Computed values

TiGeSi$_{10}$N$_{16}$ (Pm) | r2SCAN | calculated density 3.43 g/cm^3 | ΔE vs. competing phases 43 meV/atom | atomisation energy per atom 5.89 eV/atom
Fe$_7$Ir$_6$Sb$_7$ (R3) | r2SCAN | calculated density 10.57 g/cm^3 | ΔE vs. competing phases 208 meV/atom | atomisation energy per atom 4.76 eV/atom | D(E$_F$) 0.38 per eV per atom
Au$_2$In (I4/mmm) | r2SCAN | calculated density 14.50 g/cm^3 | ΔE vs. competing phases 11 meV/atom | atomisation energy per atom 3.26 eV/atom | D(E$_F$) 0.30 per eV per atom
ScHf$_6$N$_8$ (Fm-3m) | r2SCAN+rVV10 | calculated density 11.38 g/cm^3 | ΔE vs. competing phases 28 meV/atom | atomisation energy per atom 7.52 eV/atom | D(E$_F$) 0.12 per eV per atom